First-principles data

Task: estimate the DFT-r2SCAN result for an O atom (neighbours Ga at 1.93 Å (which has 4 O), Zn at 1.93 Å (4 O), In at 2.10 Å (5 O), Zn at 2.34 Å (5 O); H at 2.04 Å; 1.78 Å from the defect) at an O vacancy holding one H (charge -1; as H on metal; the missing O was bonded to 1 In, 1 Ga and 2 Zn; nearest metals Ga at 1.2 Å, Ga at 1.7 Å, Ga at 2.8 Å, Zn at 3.0 Å and In at 3.3 Å) in a-InGaZnO₄ (cooling rate 3 K/ps) (remark: not checked against measurements; a learned potential made the glass; it may ionize in a larger cell; metals trap two of the electrons, and in HSE06 such forms are almost never as stable as charge +1; without the cell's charged background, about 0.2 eV higher per unit of positive charge; with the core hole its sign may differ).
Answer: initial-state O 1s core-level shift (CLS) from the mean O binding energy in the defect-free film -0.45 eV and initial-state ΔBE(O 1s) vs. the same atom without the defect -0.82 eV

Task: estimate the DFT-r2SCAN result for an O atom (bonded to 2 In and 2 Zn; 3.89 Å from the defect) at an O vacancy (charge 0; the missing O was bonded to 1 Ga and 3 Zn; nearest metals Zn at 1.5 Å, Zn at 1.6 Å, Zn at 1.9 Å, Ga at 2.6 Å and Zn at 3.1 Å) in amorphous In-Ga-Zn oxide (In:Ga:Zn = 1:3:6) (remark: not checked against measurements; a learned potential made the glass; includes a lasting rearrangement of the glass; with the core hole its sign may differ).
Answer: initial-state O 1s core-level shift (CLS) from the mean O binding energy in the defect-free film -0.20 eV and initial-state ΔBE(O 1s) vs. the same atom without the defect -0.03 eV

Task: estimate the DFT-r2SCAN result for an O atom (bonded to 3 In and 1 Zn; 3.24 Å from the defect) at an O vacancy holding one H (charge +1; as H on metal; the missing O was bonded to 3 In and 1 Zn; nearest metals Zn at 1.8 Å, In at 2.1 Å, In at 2.3 Å, In at 2.6 Å and In at 3.4 Å) in amorphous indium zinc oxide with an atomic In:Zn ratio of 2:1 (remark: not checked against measurements; a learned potential made the glass; without the cell's charged background, about 0.2 eV higher per unit of positive charge; with the core hole its sign may differ).
Answer: initial-state O 1s core-level shift (CLS) from the mean O binding energy in the defect-free film 0.14 eV and initial-state ΔBE(O 1s) vs. the same atom without the defect 0.14 eV

Q: What does DFT-r2SCAN give for an O atom (bonded to 1 In and 2 Ga; 3.80 Å from the defect) at interstitial H (charge -1; as a hydroxyl; nearest metals Zn at 2.1 Å, Zn at 2.3 Å, Ga at 2.3 Å, In at 2.7 Å and In at 3.0 Å) in amorphous indium gallium zinc oxide with an atomic ratio of In:Ga:Zn = 2:1:1 (remark: not checked against measurements; a learned potential made the glass; it may ionize in a larger cell; metals trap two of the electrons, and in HSE06 such forms are almost never as stable as charge +1; without the cell's charged background, about 0.2 eV higher per unit of positive charge; with the core hole its sign may differ)?
A: The initial-state O 1s core-level shift (CLS) from the mean O binding energy in the defect-free film is -0.33 eV and the initial-state ΔBE(O 1s) vs. the same atom without the defect is -0.19 eV.

Task: estimate the DFT-r2SCAN result for an O atom (bonded to 1 Ga and 2 Zn; to 4 Zn without the defect; 2.62 Å from the defect) at an O vacancy holding one H (charge +1; as H on metal; the missing O was bonded to 2 Ga and 1 Zn; nearest metals Ga at 1.7 Å, Zn at 1.8 Å, Ga at 3.0 Å, Zn at 3.5 Å and Zn at 3.5 Å) in amorphous gallium zinc oxide with an atomic Ga:Zn ratio of 1:5 (remark: not checked against measurements; a learned potential made the glass; includes a lasting rearrangement of the glass; without the cell's charged background, about 0.2 eV higher per unit of positive charge; with the core hole its sign may differ).
Answer: initial-state O 1s core-level shift (CLS) from the mean O binding energy in the defect-free film -0.31 eV and initial-state ΔBE(O 1s) vs. the same atom without the defect -0.08 eV

Task: estimate the DFT-r2SCAN result for an O atom (bonded to 2 In and 2 Zn; 2.73 Å from the defect) at an O vacancy holding one H (charge -1; as H on metal; the missing O was bonded to 2 In and 2 Zn; nearest metals Zn at 1.8 Å, In at 2.0 Å, Zn at 2.3 Å, In at 2.7 Å and In at 3.7 Å) in amorphous indium gallium zinc oxide with an atomic ratio of In:Ga:Zn = 5:1:6 (remark: not checked against measurements; a learned potential made the glass; it may ionize in a larger cell; metals trap two of the electrons, and in HSE06 such forms are almost never as stable as charge +1; without the cell's charged background, about 0.2 eV higher per unit of positive charge; with the core hole its sign may differ).
Answer: initial-state O 1s core-level shift (CLS) from the mean O binding energy in the defect-free film 0.32 eV and initial-state ΔBE(O 1s) vs. the same atom without the defect 0.27 eV

Task: estimate the DFT-r2SCAN result for an O atom (bonded to 4 In; 3.75 Å from the defect) at an O vacancy (charge 0; the missing O was bonded to 2 In and 1 Zn; nearest metals In at 2.0 Å, Zn at 2.1 Å, In at 2.6 Å, In at 2.7 Å and Ga at 3.4 Å) in amorphous indium gallium zinc oxide with an atomic ratio of In:Ga:Zn = 3:1:1 (remark: not checked against measurements; a learned potential made the glass; it may ionize in a larger cell; with the core hole its sign may differ).
Answer: initial-state O 1s core-level shift (CLS) from the mean O binding energy in the defect-free film 0.44 eV and initial-state ΔBE(O 1s) vs. the same atom without the defect -0.09 eV

Q: What does DFT-r2SCAN give for an O atom (bonded to 3 In and 1 Zn; 3.07 Å from the defect) at an O vacancy holding two H (charge +2; as one H on metal and a hydroxyl; the missing O was bonded to 2 In, 1 Ga and 1 Zn; nearest metals In at 2.0 Å, In at 2.2 Å, Ga at 2.2 Å, Zn at 2.9 Å and Ga at 3.4 Å) in amorphous In-Ga-Zn oxide (In:Ga:Zn = 3:1:2) (remark: not checked against measurements; a learned potential made the glass; without the cell's charged background, about 0.2 eV higher per unit of positive charge; with the core hole its sign may differ)?
A: The initial-state O 1s core-level shift (CLS) from the mean O binding energy in the defect-free film is 0.12 eV and the initial-state ΔBE(O 1s) vs. the same atom without the defect is 0.24 eV.

Q: What does DFT-r2SCAN give for an O atom (bonded to 1 In and 2 Ga; 3.47 Å from the defect) at an O vacancy holding one H (charge +1; as H on metal; the missing O was bonded to 3 Ga; nearest metals Ga at 2.0 Å, Ga at 2.2 Å, Ga at 2.7 Å, Ga at 3.0 Å and Ga at 3.3 Å) in amorphous In-Ga oxide (In:Ga = 1:5) (remark: not checked against measurements; a learned potential made the glass; includes a lasting rearrangement of the glass; without the cell's charged background, about 0.2 eV higher per unit of positive charge; with the core hole its sign may differ)?
A: The initial-state O 1s core-level shift (CLS) from the mean O binding energy in the defect-free film is -0.02 eV and the initial-state ΔBE(O 1s) vs. the same atom without the defect is 0.00 eV.

Q: What does DFT-r2SCAN give for an O atom (bonded to 2 In and 1 Ga; 2.67 Å from the defect) at interstitial H (charge +1; as a hydroxyl; nearest metals Ga at 2.4 Å, In at 2.4 Å, Ga at 2.6 Å, Ga at 2.6 Å and In at 2.8 Å) in amorphous indium gallium oxide with an atomic In:Ga ratio of 2:1 (remark: not checked against measurements; a learned potential made the glass; includes a lasting rearrangement of the glass; without the cell's charged background, about 0.2 eV higher per unit of positive charge; with the core hole its sign may differ)?
A: The initial-state O 1s core-level shift (CLS) from the mean O binding energy in the defect-free film is -0.13 eV and the initial-state ΔBE(O 1s) vs. the same atom without the defect is -0.01 eV.

Task: estimate the DFT-r2SCAN result for an O atom (bonded to 1 In and 3 Zn; 3.59 Å from the defect) at an O vacancy (charge 0; the missing O was bonded to 3 In and 2 Zn; nearest metals In at 1.5 Å, Zn at 2.2 Å, Zn at 2.3 Å, In at 2.6 Å and In at 2.6 Å) in amorphous In-Zn oxide (In:Zn = 1:5) (remark: not checked against measurements; a learned potential made the glass; with the core hole its sign may differ).
Answer: initial-state O 1s core-level shift (CLS) from the mean O binding energy in the defect-free film 0.30 eV and initial-state ΔBE(O 1s) vs. the same atom without the defect 0.01 eV

Q: What does DFT-r2SCAN give for an O atom (bonded to 3 In and 1 Zn; 3.87 Å from the defect) at interstitial H (charge +1; as a hydroxyl; nearest metals Zn at 2.3 Å, Zn at 2.4 Å, Zn at 2.8 Å, In at 2.9 Å and Zn at 2.9 Å) in amorphous indium gallium zinc oxide with an atomic ratio of In:Ga:Zn = 4:2:3 (remark: not checked against measurements; a learned potential made the glass; without the cell's charged background, about 0.2 eV higher per unit of positive charge; with the core hole its sign may differ)?
A: The initial-state O 1s core-level shift (CLS) from the mean O binding energy in the defect-free film is 0.05 eV and the initial-state ΔBE(O 1s) vs. the same atom without the defect is 0.11 eV.

Q: What does DFT-r2SCAN give for an O atom (bonded to 2 In and 2 Zn; 3.26 Å from the defect) at an O vacancy (charge +2; the missing O was bonded to 2 In and 2 Zn; nearest metals Zn at 2.3 Å, In at 2.6 Å, Zn at 2.8 Å, In at 2.8 Å and Ga at 3.1 Å) in amorphous In-Ga-Zn oxide (In:Ga:Zn = 5:1:3) (remark: not checked against measurements; a learned potential made the glass; includes a lasting rearrangement of the glass; without the cell's charged background, about 0.2 eV higher per unit of positive charge; with the core hole its sign may differ)?
A: The initial-state O 1s core-level shift (CLS) from the mean O binding energy in the defect-free film is 0.00 eV and the initial-state ΔBE(O 1s) vs. the same atom without the defect is -0.11 eV.

Q: What does DFT-r2SCAN give for an O atom (bonded to 2 In and 1 Zn; 3.89 Å from the defect) at an O vacancy holding one H (charge +1; as H on metal; the missing O was bonded to 1 In and 3 Zn; nearest metals Zn at 1.9 Å, In at 2.1 Å, Zn at 2.3 Å, Zn at 2.8 Å and Zn at 3.2 Å) in amorphous indium zinc oxide with an atomic In:Zn ratio of 1:3 (remark: not checked against measurements; a learned potential made the glass; without the cell's charged background, about 0.2 eV higher per unit of positive charge; with the core hole its sign may differ)?
A: The initial-state O 1s core-level shift (CLS) from the mean O binding energy in the defect-free film is -0.21 eV and the initial-state ΔBE(O 1s) vs. the same atom without the defect is 0.04 eV.

Q: What does DFT-r2SCAN give for an O atom (bonded to 3 In; 3.55 Å from the defect) at an O vacancy (charge 0; the missing O was bonded to 3 In; nearest metals In at 1.5 Å, In at 1.9 Å, In at 2.9 Å, In at 3.5 Å and In at 3.7 Å) in amorphous indium gallium zinc oxide with an atomic ratio of In:Ga:Zn = 4:1:1 (remark: not checked against measurements; a learned potential made the glass; the structure isn't a minimum in HSE06; with the core hole its sign may differ)?
A: The initial-state O 1s core-level shift (CLS) from the mean O binding energy in the defect-free film is 0.05 eV and the initial-state ΔBE(O 1s) vs. the same atom without the defect is -0.03 eV.

Task: estimate the DFT-r2SCAN result for an O atom (bonded to 3 In; 2.92 Å from the defect) at an O vacancy (charge +2; the missing O was bonded to 2 In, 1 Ga and 1 Zn; nearest metals Zn at 2.5 Å, In at 2.8 Å, Ga at 2.8 Å, In at 3.3 Å and In at 3.5 Å) in amorphous indium gallium zinc oxide with an atomic ratio of In:Ga:Zn = 3:2:1 (remark: not checked against measurements; a learned potential made the glass; includes a lasting rearrangement of the glass; without the cell's charged background, about 0.2 eV higher per unit of positive charge; with the core hole its sign may differ).
Answer: initial-state O 1s core-level shift (CLS) from the mean O binding energy in the defect-free film -0.62 eV and initial-state ΔBE(O 1s) vs. the same atom without the defect -0.11 eV

Q: What does DFT-r2SCAN give for an O atom (bonded to 1 Ga and 3 Zn; 3.24 Å from the defect) at an O vacancy holding one H (charge -1; as H on metal; the missing O was bonded to 2 Ga and 2 Zn; nearest metals Ga at 1.8 Å, Zn at 2.6 Å, Zn at 2.8 Å, Zn at 3.3 Å and Zn at 3.4 Å) in amorphous gallium zinc oxide with an atomic Ga:Zn ratio of 1:2 (remark: not checked against measurements; a learned potential made the glass; metals trap two of the electrons, and in HSE06 such forms are almost never as stable as charge +1; includes a lasting rearrangement of the glass; without the cell's charged background, about 0.2 eV higher per unit of positive charge; with the core hole its sign may differ)?
A: The initial-state O 1s core-level shift (CLS) from the mean O binding energy in the defect-free film is 0.09 eV and the initial-state ΔBE(O 1s) vs. the same atom without the defect is -0.08 eV.

Q: What does DFT-r2SCAN give for an O atom (bonded to 4 In; 3.53 Å from the defect) at an O vacancy holding two H (charge +2; as one H on metal and a hydroxyl; the missing O was bonded to 2 In, 1 Ga and 1 Zn; nearest metals In at 2.1 Å, Zn at 2.2 Å, In at 2.2 Å, Ga at 2.4 Å and Ga at 3.7 Å) in amorphous indium gallium zinc oxide with an atomic ratio of In:Ga:Zn = 10:1:1 (remark: not checked against measurements; a learned potential made the glass; without the cell's charged background, about 0.2 eV higher per unit of positive charge; with the core hole its sign may differ)?
A: The initial-state O 1s core-level shift (CLS) from the mean O binding energy in the defect-free film is -0.12 eV and the initial-state ΔBE(O 1s) vs. the same atom without the defect is 0.26 eV.

Task: estimate the DFT-r2SCAN result for an O atom (bonded to 2 In and 2 Zn; 2.69 Å from the defect) at an O vacancy holding one H (charge -1; as H on metal; the missing O was bonded to 4 In; nearest metals In at 1.9 Å, In at 2.1 Å, In at 2.3 Å, In at 2.6 Å and Zn at 3.1 Å) in amorphous In-Zn oxide (In:Zn = 1:1) (remark: not checked against measurements; a learned potential made the glass; it may ionize in a larger cell; metals trap two of the electrons, and in HSE06 such forms are almost never as stable as charge +1; without the cell's charged background, about 0.2 eV higher per unit of positive charge; with the core hole its sign may differ).
Answer: initial-state O 1s core-level shift (CLS) from the mean O binding energy in the defect-free film 0.21 eV and initial-state ΔBE(O 1s) vs. the same atom without the defect -0.21 eV

Q: What does DFT-r2SCAN give for an O atom (bonded to 1 In, 1 Ga and 1 Zn; 3.11 Å from the defect) at an O vacancy holding two H (charge 0; as two H on metals; the missing O was bonded to 2 In, 1 Ga and 1 Zn; nearest metals Zn at 1.9 Å, In at 2.2 Å, Ga at 2.3 Å, In at 2.6 Å and Zn at 3.1 Å) in amorphous indium gallium zinc oxide with an atomic ratio of In:Ga:Zn = 2:1:2 (remark: not checked against measurements; a learned potential made the glass; includes a lasting rearrangement of the glass; with the core hole its sign may differ)?
A: The initial-state O 1s core-level shift (CLS) from the mean O binding energy in the defect-free film is -0.09 eV and the initial-state ΔBE(O 1s) vs. the same atom without the defect is 0.25 eV.

Task: estimate the DFT-r2SCAN result for an O atom (bonded to 2 Ga and 1 Zn; 3.02 Å from the defect) at an O vacancy (charge +2; the missing O was bonded to 2 Ga and 2 Zn; nearest metals Ga at 2.2 Å, Ga at 2.4 Å, Zn at 2.5 Å, Zn at 2.7 Å and Ga at 3.0 Å) in amorphous gallium zinc oxide with an atomic Ga:Zn ratio of 5:1 (remark: not checked against measurements; a learned potential made the glass; includes a lasting rearrangement of the glass; without the cell's charged background, about 0.2 eV higher per unit of positive charge; with the core hole its sign may differ).
Answer: initial-state O 1s core-level shift (CLS) from the mean O binding energy in the defect-free film -0.02 eV and initial-state ΔBE(O 1s) vs. the same atom without the defect 0.15 eV

Q: What does DFT-r2SCAN give for an O atom (bonded to 4 In; 3.01 Å from the defect) at interstitial H (charge -1; as H on metal; nearest metals In at 1.8 Å, In at 2.0 Å, In at 3.1 Å, In at 3.4 Å and In at 3.4 Å) in amorphous In₂O₃ (remark: not checked against measurements; a learned potential made the glass; usually not the lowest form at this charge; includes a lasting rearrangement of the glass; without the cell's charged background, about 0.2 eV higher per unit of positive charge; with the core hole its sign may differ)?
A: The initial-state O 1s core-level shift (CLS) from the mean O binding energy in the defect-free film is -0.23 eV and the initial-state ΔBE(O 1s) vs. the same atom without the defect is -0.02 eV.